Computed values

1. zinc-blende GaAs, vanadium substitutional on Ga, 1 out of 16: GW (G0W0 from r2SCAN) calculated largest energy gap near the Fermi level 1.448 eV, calculated HOMO-LUMO energy gap ΔEHL 1.448 eV [expt.: undoped GaAs (F-43m): band gap 1.42 eV (300 K)]
2. ZnRhHf₂, film with its surfaces parallel to the (110) planes, ≈9 Å thick, Rh → Ir substitution at the outermost Rh sites: HSE06 hybrid DFT vacuum work function 4.26 eV